Computed values

When thermal ALD of ruthenium on Ru(0001) with [RuCl2(CO)3]2 as the precursor and H2O as the co-reactant (doses: 10 Pa for 2 s then 100 Pa for 10 s, with 5 s purges) is calculated with a mean-field microkinetic model on rev-vdW-DF2 (worse than guessing on published processes) (remark: this model missed its lab check; the model has no sink for the precursor's carbon, so any that stays limits growth; no growth of Ru, with solid RuO2 favoured; that may be false, as this functional puts deposition too far uphill), the net Ru growth per cycle (300 °C) is 0.00 atoms/nm² and the net Ru growth per cycle (400 °C) is 0.00 atoms/nm². We ran PBE0-D3(BJ) on the gas-phase reaction Ga(NMe2) → Ga + NMe2 and found that its Ga-N distance to the leaving ligand in the reactant is 1.873 Å, its total Wiberg-Mayer bond order to the leaving ligand is 1.04, its relaxed force constant of the bond that breaks is 276 N/m, its Bader charge on the leaving ligand in the reactant is -0.58 e and its electronic dissociation energy to unrelaxed fragments is 305 kJ/mol.